First-principles data

Task: estimate the rev-vdW-DF2 result for the Mn_n cluster (n = 6) on a clean wurtzite ZnO(10-10) slab (most stable cluster geometry obtained, surface reaction not included) (remark: the same calculation in r2SCAN+rVV10 missed its lab check; a larger cell may hold a lower, longer shape).
Answer: binding energy per atom against free atoms (positive if bound) 2.53 eV

Q: What does PBEsol give for a cluster of 5 antimony atoms on a (0001)-oriented 4H-SiC substrate passivated with one H per uppermost Si atom (most stable cluster geometry obtained, surface reaction not included) (remark: the same calculation in r2SCAN+rVV10 missed its lab check)?
A: The binding energy per atom against free atoms (positive if bound) is 2.49 eV and the energy to split into adsorbed clusters of 3 and 2 atoms is 2.62 eV.

Task: estimate the r2SCAN+rVV10 result for a 3-atom Sn cluster on β-Si3N4(10-10) with 4.5 NH2 and 4.5 NH per nm² (most stable cluster geometry obtained, surface reaction not included) (remark: this method missed its lab check).
Answer: binding energy per atom against free atoms (positive if bound) 2.26 eV

Task: estimate the PBEsol result for graphene-supported Nb_2 cluster (most stable cluster geometry obtained, surface reaction not included) (remark: the same calculation in r2SCAN+rVV10 missed its lab check; the program warned about an electronic state).
Answer: binding energy per atom against free atoms (positive if bound) 3.48 eV

Task: estimate the r2SCAN+rVV10 result for Mn_5 on clean Si(100)-p(2×2) with buckled dimers (most stable cluster geometry obtained, surface reaction not included) (remark: this method missed its lab check; an atom lies within the surface; the flat form isn't level).
Answer: binding energy per atom against free atoms (positive if bound) 3.24 eV

Task: estimate the rev-vdW-DF2 result for a supported Pt_3 cluster on a single layer of MoTe2 (most stable cluster geometry obtained, surface reaction not included) (remark: the same calculation in r2SCAN+rVV10 missed its lab check; the program warned about an electronic state).
Answer: binding energy per atom against free atoms (positive if bound) 3.80 eV

Task: estimate the RPBE result for a 3-atom Bi cluster on Ru(0001), with a full layer of H in fcc hollows (lowest form found, unreacted with the surface) (remark: the same calculation in r2SCAN+rVV10 missed its lab check).
Answer: binding energy per atom against free atoms (positive if bound) 2.16 eV

Q: What does PBEsol give for a 4-atom niobium cluster supported on monolayer HfS2 in the 1T phase (most stable cluster geometry obtained, surface reaction not included) (remark: the same calculation in r2SCAN+rVV10 missed its lab check; rests on an intact structure that is metastable against reacting with the surface; the program warned about an electronic state)?
A: The binding energy per atom against free atoms (positive if bound) is 5.99 eV.

Q: What does PBEsol give for 5-atom Nb cluster on the Ta(110) surface (most stable cluster geometry obtained, surface reaction not included) (remark: the same calculation in r2SCAN+rVV10 missed its lab check; the program warned about an electronic state)?
A: The binding energy per atom against free atoms (positive if bound) is 7.23 eV.

Task: estimate the rev-vdW-DF2 result for a supported Nb_3 cluster on a single layer of WS2 (most stable cluster geometry obtained, surface reaction not included) (remark: the same calculation in r2SCAN+rVV10 missed its lab check; the program warned about an electronic state; a cluster changed between flat and heaped in this method).
Answer: binding energy per atom against free atoms (positive if bound) 4.44 eV